europium-doped ZrO2 in the polar Pca2_1 phase, Eu on 12.5% of cation sites with compensating V_O on 3.12% of O sites, no applied stress, one SQS realization with cell contents Zr28Eu4O62; r2SCAN+rVV10 (remark: a more distorted form of the stress-free polar phase is lower); effective coordination number of Eu: 6.9; mean bond length of Eu: 2.343 Å; effective coordination number of Zr: 6.5; mean bond length of Zr: 2.138 Å; effective coordination number of O: 3.3; mean bond length of O: 2.151 Å